DFT results

Within DFT-r2SCAN, orthorhombic YNiIn2 (001) [Cmcm, No. 63] (14.5 Å film) is found to have a γ_surf of 1.40 J/m^2.
Within DFT-HSE06, tetragonal Cs2TiClBr5 (100) [I4mm, No. 107] (11.2 Å film) is found to have a γ_surf of 0.08 J/m^2.